Computed values

1. amorphous SiO2 surface bearing 4.1 OH groups per nm², bis(1-dimethylamino-2-propoxo)copper adsorbed on a full inhibitor layer of (dimethylamino)trimethylsilane (bound by SiMe3(NMe2) + H* → SiC3H9* + C2H7N; 2.8 per nm²), less one molecule per cell,, lateral cell area 1.45 nm², under 10 Pa of gas: transition-state theory on optB88-vdW//r²SCAN+rVV10 (remark: not checked against measurements; one patch of a glass that a learned potential made; the slab has a lower form; with estimated vibrations) log10 θeq of the intact molecule at 250 °C, neglecting reactions -2.2
2. bare Cu(111), Co(CO)3(NO) adsorbed on a full inhibitor layer of butanethiol (bound by BuSH → C4H9S* + ½ H2; 6.1 per nm²), 1.48 nm² cell, gas at 10 Pa: transition-state theory on r²SCAN+rVV10 (remark: not checked against measurements; with estimated vibrations) log10 θeq of the intact molecule at 250 °C, neglecting reactions -10.6
3. bare Mo(110) slab, MoF6 adsorbed on a full inhibitor layer of pyridine (bound by pyridine → C5H4N* + ½ H2; 4.6 per nm²), lateral cell area 1.54 nm², under 10 Pa of gas: transition-state theory on optB88-vdW//r²SCAN+rVV10 (remark: not checked against measurements; each molecule is taken to wait as the bound ion; the adsorbed precursor is ionized, so this holds only at about one per cell; with estimated vibrations) log10 θeq of the intact molecule at 400 °C, neglecting reactions 0.0
4. amorphous HfO2 with 6.7 OH per nm², carrying the product of Mo(CO)6 → Mo(CO)5* + CO, H2 adsorbed, 1.19 nm² cell, gas at 10 Pa: transition-state theory on r²SCAN+rVV10 (remark: not checked against measurements; one patch of a glass that a learned potential made) log10 θeq of the intact molecule at 250 °C, neglecting reactions -8.0
5. O-Ru(C5H5)*-bearing amorphous Al2O3 (7.2 OH per nm²) from O-H* + Ru(C5H5)2 → O-Ru(C5H5)* + C5H6, H2 adsorbed, lateral cell area 1.11 nm², under 10 Pa of gas: transition-state theory on rev-vdW-DF2//r²SCAN+rVV10 (remark: not checked against measurements; a bond of the adsorbed molecule is much longer than in the gas; one patch of a glass that a learned potential made; the slab has a lower form) log10 θeq of the intact molecule at 250 °C, neglecting reactions -10.0
6. Si(110) slab with one H adsorbed on each Si atom of the top layer, methoxo(methyl)bis(methylcyclopentadienyl)hafnium adsorbed, lateral cell area 1.25 nm², under 10 Pa of gas: transition-state theory on ωB97M-V//r²SCAN+rVV10 (remark: not checked against measurements) log10 θeq of the intact molecule at 250 °C, neglecting reactions -8.2
7. bare Ru(0001) slab, tris(tert-butoxy)(hydroxy)silane adsorbed on a full inhibitor layer of aniline (bound by aniline → C6H6N* + ½ H2; 1.9 per nm²), lateral cell area 1.57 nm², under 10 Pa of gas: transition-state theory on optB88-vdW//r²SCAN+rVV10 (remark: not checked against measurements; with estimated vibrations) log10 θeq of the intact molecule at 250 °C, neglecting reactions -0.3
8. w-CoO(0001) with a bridging OH density of 5.7 × 10¹⁴ cm⁻² (Co native oxide model), tricarbonyl(trimethylenemethane)ruthenium adsorbed on a full inhibitor layer of aniline (bound by aniline + OH* → C6H6N* + H2O; 3.6 per nm²), lateral cell area 1.40 nm², under 10 Pa of gas: transition-state theory on optB88-vdW//r²SCAN+rVV10 (remark: not checked against measurements; this method nearly closes the oxide's gap; with estimated vibrations) log10 θeq of the intact molecule at 250 °C, neglecting reactions -6.6
9. clean (100) surface of TiN, Mo(CO)6 adsorbed on a full inhibitor layer of methanethiol (bound by MeSH → CH3S* + ½ H2; 6.2 per nm²), less one molecule per cell,, lateral cell area 1.78 nm², under 10 Pa of gas: transition-state theory on optB88-vdW//r²SCAN+rVV10 (remark: not checked against measurements; with estimated vibrations) log10 θeq of the intact molecule at 250 °C, neglecting reactions -8.6
10. hydroxylated (0001) surface of wurtzite ZnO with 5.6 bridging OH groups per nm², bis(ethylcyclopentadienyl)ruthenium adsorbed on a full inhibitor layer of aniline (bound by aniline + OH* → C6H6N* + H2O; 4.9 per nm²), lateral cell area 1.44 nm², under 10 Pa of gas: transition-state theory on r²SCAN+rVV10 (remark: not checked against measurements; the polar slab has an unscreened field; with estimated vibrations) log10 θeq of the intact molecule at 250 °C, neglecting reactions -7.7
11. bare Rh(111) slab, tetrakis(dimethylamido)hafnium adsorbed on a full inhibitor layer of (dimethylamino)trimethylsilane (bound by SiMe3(NMe2) → SiC5H14N* + ½ H2; 2.0 per nm²), less one molecule per cell,, lateral cell area 0.99 nm², under 10 Pa of gas: transition-state theory on rev-vdW-DF2//r²SCAN+rVV10 (remark: not checked against measurements; its electronic state is in doubt; r2SCAN+rVV10's magnetism here may be an artefact; with estimated vibrations) log10 θeq of the intact molecule at 250 °C, neglecting reactions -6.4
12. pristine cubic TaN(100), distorted, tetrakis(dimethylamido)hafnium adsorbed on a full inhibitor layer of ethanol (bound by EtOH → C2H5O* + ½ H2; 7.8 per nm²), less one molecule per cell,, lateral cell area 1.54 nm², under 10 Pa of gas: transition-state theory on r²SCAN+rVV10 (remark: not checked against measurements; its electronic state is in doubt; the ideal slab's distortion is peculiar to this cell; with estimated vibrations) log10 θeq of the intact molecule at 250 °C, neglecting reactions -9.7
13. bare W(110) slab, MoCl5 adsorbed on a full inhibitor layer of benzenethiol (bound by PhSH → C6H5S* + ½ H2; 2.0 per nm²), less one molecule per cell,, lateral cell area 1.48 nm², under 10 Pa of gas: transition-state theory on optB88-vdW//r²SCAN+rVV10 (remark: not checked against measurements; with estimated vibrations) log10 θeq of the intact molecule at 400 °C, neglecting reactions 0.0
14. amorphous MoO3 with 4.1 OH per nm² (a model of molybdenum's native oxide), carrying the product of Ru(PhEt)(Et-chd) → Ru(PhEt)* + Et-chd, H2 adsorbed, lateral cell area 1.46 nm², under 10 Pa of gas: transition-state theory on optB88-vdW//r²SCAN+rVV10 (remark: not checked against measurements; a structure isn't fully relaxed; includes a rearrangement of the surface; its electronic state is in doubt; one patch of a glass that a learned potential made; the precursor's own reaction is doubtful) log10 θeq of the intact molecule at 250 °C, neglecting reactions -10.3
15. GaN(0001) with 75% of the surface Ga atoms bearing OH and 25% bearing H2O, bis(ethylcyclopentadienyl)ruthenium adsorbed, lateral cell area 1.05 nm², under 10 Pa of gas: transition-state theory on r²SCAN+rVV10 (remark: not checked against measurements; the polar slab has an unscreened field; the slab has a lower form) log10 θeq of the intact molecule at 250 °C, neglecting reactions -6.5